Simulation summary

formula	symmetry	system	functional	remark	result
Li$_2$SrTiO$_4$	No. 121	with the lattice vectors of Li$_2$BaTiO$_4$	PBEsol+D3(BJ)	without LO-TO splitting	top optical phonon 700 cm⁻¹
Li$_2$ScGaTe$_4$	No. 82	-	r²SCAN+D3(BJ)-ATM	without LO-TO splitting	top optical phonon 313 cm⁻¹
CaSn2Br6	R-3m	-	rVV10	-	lowest optical phonon at the zone centre (negative if imaginary) 18.68 cm⁻¹
PoO$_2$	No. 225	biaxially strained by +2% in the (001) plane	hybrid DFT (HSE06)	-	lowest optical phonon at the zone centre (negative if imaginary) -111.3 cm⁻¹
HfTa$_2$C$_2$	No. 12	-	DFT (LDA)	-	density of states within about 0.4 eV of the Fermi level 0.315 states/eV per atom
Ba$_2$AuAs	No. 225	-	DFT-PBEsol	-	energy of formation -0.9 eV per atom
La$_3$AsP	No. 12	-	DFT (LDA)	doubtful: it includes the strain energy of another functional's geometry	energy of formation -1.1 eV per atom
YSc$_2$InN$_4$	No. 139	+2% axial strain in the [110] direction	DFT (r2SCAN)	-	lattice constant a 4.716 Å; lattice constant c 9.205 Å; density 5.673 g/cm³; mean distance to the nearest neighbour 2.298 Å; shortest distance from Sc to its first shell of neighbours 2.301 Å; longest distance from Sc to its first shell of neighbours 2.358 Å